perovskite SrTiO3 with 1 Sc for Ti and 1 Ta for Ti in 8 formula units, lowest arrangement found, stress-free, space group P1, pseudocubic axes a ≤ b ≤ c / PBEsol on r²SCAN+rVV10 geometries (remark: this method missed its lab check; functionals give different space groups) / optical dielectric constant along the a axis: 5.77 / high-frequency dielectric constant along b: 5.79 / clamped-ion dielectric constant in the c direction: 5.59
fluorosilicate glass (SiOF) with 7 atomic percent fluorine (model composition Si36F8O68), one Ne atom, guest at the saddle point in one glass model's migration bottleneck, inside a ring with 11 Si and 11 O members, centred 2.17 Å from the nearest atom before gas insertion, tightest contact Ne to O 2.53 Å / r²SCAN+rVV10 (remark: the glass is a bond-switching model) / Bader effective charge of neon: -0.02 e / maximum atomic displacement of the glass: 0.40 Å / strain energy E_strain of the host glass: 0.11 eV